Task: estimate the r2SCAN result for Si on As's site at the Ga core of the Lomer edge dislocation in GaAs (F-43m) (Burgers vector 1/2⟨110⟩, line along ⟨110⟩, glide plane (001), core structure: 5/7 ring, one defect per 16.0 Å of line) (remark: the crystal between the cell's cores is strongly sheared).
Answer: shortest interatomic distance from Si in the bulk crystal (charge state -1) 2.37 Å and Löwdin charge of Si in the bulk, charge state -1 -0.07 e